Computed values

crystal & space group & system & theory & remark & average DOS within approximately ±0.2 eV of the Fermi level [states/eV per atom] \\
\hline
Pt$_4$Cu$_5$Ge(001) surface & P$\bar{1}$, #2 & 11.5 Å thick & N12 & doubtful: the average over energy may be far from the value at the Fermi level itself, and can even change the other way & 0.327 \\